Calculated properties

At the DFT-r2SCAN level, Ac1 Gd1 La2 O6 in No. 6 shows a mass density of 7.70 g cm⁻³ and a formation energy with respect to competing phases of 26 meV/atom.
According to LDA, TiN on 1.8 nm HfO2 and 0.9 nm SiO2, cap plane with 1 Al and 2 Zr, oxygen plane with 3 vacant, contact plane with 4 vacant has a Vth of 0.381 V, a base-10 logarithm of the gate leakage current density of -5.51 A/cm², an areal carrier density in the channel of 3.94 10¹²/cm², a Φ_m,eff of 4.60 eV and an ideal work of separation of 10.1 J m⁻².
According to DFT-PBEsol, Ca1 Ge1 Rh1 in No. 62 has a computed electronic band gap of 0.00 eV.
At the r²SCAN level, 3C-SiC, doped with 10^16.5 cm⁻³ B, grown at 2200 °C with anion share 1 (remark: in holes, at the solubility limit) shows a log10 of the doping limit per cubic centimeter of 19.65.
At the rev-vdW-DF2 level, Cl1 O2 Pb1 Sb1 in No. 107 shows a net spin moment of 0.00 μB/atom.
According to DFT-r2SCAN, La1 Rb1 Se2 in No. 166 has a net spin moment of 0.00 μB/atom.
At the DFT-r2SCAN level, La1 Pd1 in No. 141 shows a heat of formation of -0.82 eV/atom. Experiment gives La1 Pd1 (Cmcm) a formation enthalpy of -150 kJ/mol (298 K, high temperature calorimetry).
According to DFT-PBEsol, Pt on 2-plane ZnS on GaP(110) has a log10 of the density of states at midgap of 13.36 per eV and cm², an ideal work of separation of 1.06 J m⁻² and a pinning parameter S of 0.23.